First-principles data

compound  symmetry  method  shear modulus [GPa]  Young's modulus [GPa]
Ni4CoO8  C2/m  r²SCAN+U  72  184
HfMoO4  C2/m  DFT-PBEsol  93  235
Ag2BeSnTe4  I-4  DFT-r2SCAN  18  47
Fe3 Ge2 Zr1  #11  DFT-r2SCAN  64  166
Ga1 O3 Tb1  #62  r²SCAN+U  94  245
Heusler Rh2MnGe  Fm-3m  DFT-r2SCAN  65  178
Ag1 N1 Ni3  #221  DFT-r2SCAN  75  202
Ag1 Cr1 O8 S2  #12  r²SCAN+U  28  71
Fe1 Mn1 O6 Y2  #14  DFT-r2SCAN  83  218
Al1 O6 Ta2  #136  DFT-r2SCAN  131  336
Sr2GeSe4  Ama2  r²SCAN+rVV10  18  45
In1 Ni1 Sb1  #216  DFT (LDA)  39  103
Fe1 Ga1  #123  DFT-r2SCAN  75  191
H1 Sc1 Sn1  #187  DFT-r2SCAN  52  128
β-BiNbO₄  -  DFT-r2SCAN  49  123
cubic perovskite SrFeO₃  #221  DFT-r2SCAN  105  257